pristine (111) facet of Cu, ordered monolayer of the phosphonic acid C11H23O3P (R-PO(OH)2 → RPO3H* + ½ H2, R = undec-10-enyl), 4.55 molecules per nm², 1 per cell | BEEF-vdW on rev-vdW-DF2 geometries (remark: this kind of calculation missed its lab check; such changes were mostly too negative) | work function difference (coated minus uncoated) -0.51 eV
clean (110) surface of tungsten, pyridine adsorbed, 1.13 nm² cell | rev-vdW-DF2//r²SCAN+rVV10 (remark: this method missed its lab check on desorption) | molecular ΔE$_{ads}$ (negative for binding) -2.88 eV
HfO$_{2}$(001) thin-film capacitor (polar Pca21 phase, SrO-terminated SrVO$_{3}$(001) electrodes, short-circuited), 8 cation planes thick, cubic perovskite SrVO3 strained to fit the film, abrupt single-domain model, polarization counted from cubic fluorite | spin-polarized r²SCAN+rVV10 on geometries relaxed without spin (remark: the same calculation in r2SCAN+rVV10 missed its lab check; the electrode is strained by up to 7.2%; sensitive to spin; includes any change in the interface's bonding) | change in the interfacial barrier E$_{C}$ − E$_{F}$ on ferroelectric switching (P away from minus toward the electrode) -0.51 eV
a-InGaZnO$_{4}$ cooled at a rate of 270 × 10¹² K/s, Zn atom (bonded to 4 O; 2.47 Å from the defect) at interstitial H (charge +1; as a hydroxyl; nearest metals Ga at 2.4 Å, Zn at 2.5 Å, Zn at 2.6 Å, In at 2.9 Å and Zn at 2.9 Å) | r²SCAN (remark: not checked against measurements; a learned potential made the glass; includes a lasting rearrangement of the glass; without the cell's charged background, about 0.2 eV higher per unit of positive charge; with the core hole its sign may differ) | Zn 1s XPS binding energy shift (initial-state approximation) referenced to the mean of all Zn sites in the defect-free film 0.28 eV | initial-state Zn 1s core-level shift (CLS) from the same atom's binding energy in the pristine structure 0.24 eV